{"compound": "substitutional N on the C site with added H near the SiO2/4H-SiC{0001} interface", "system": "3.9 Å from the SiO2/4H-SiC(0001) Si-face interface (interface 1), on the 4H-SiC side", "method": "HSE06 hybrid DFT", "remark": "one site in one model; a metastable level; the passivant doesn't stay bonded at the defect; this method missed its lab check", "+1/0 CTL referenced to the 4H-SiC VBM [eV]": 0.59}